a-Si3N4 with 4.3 NH2/nm² and 4.3 NH/nm², 2,2,6,6-tetramethyl-3,5-heptanedione (enol) adsorbed, 2.33 nm² cell | transition-state theory on r²SCAN+rVV10 (remark: not checked against measurements; one patch of a glass that a learned potential made; the slab has a lower form) | Arrhenius activation energy of molecular desorption (250 °C) 0.73 eV | log10 of the prefactor of molecular desorption in s⁻¹ (250 °C) 18.0 | log10 of the rate constant of molecular desorption in s⁻¹ (150 °C) 9.2 | log10 of the rate constant of molecular desorption in s⁻¹ (250 °C) 10.9 | log10 of the rate constant of molecular desorption in s⁻¹ (350 °C) 12.0 | log10 of the rate constant of molecular desorption in s⁻¹ (450 °C) 12.8